{"compound": "Ge3C", "space_group": "P-4m2", "system": "-2% [100] uniaxial strain", "method": "PBE", "lattice parameter c [Å]": 5.326, "ρ [g cm⁻³]": 5.474, "average nearest-neighbor distance [Å]": 2.181, "shortest bond length from C to its first coordination sphere [Å]": 2.100, "distance from C to its farthest first-shell neighbor [Å]": 2.126, "avg. transverse strain εT [%]": 0.608}
{"compound": "MgCdZn2O4", "space_group": "R3m", "system": "+1.5% isotropic strain within the (11-20) plane", "method": "PBEsol", "lattice parameter c [Å]": 33.36, "ρ [g cm⁻³]": 5.290, "average nearest-neighbor distance [Å]": 1.998, "shortest bond length from Zn to its first coordination sphere [Å]": 1.968, "distance from Zn to its farthest first-shell neighbor [Å]": 2.018, "relative change in the (11-20) interplanar spacing [%]": -1.475}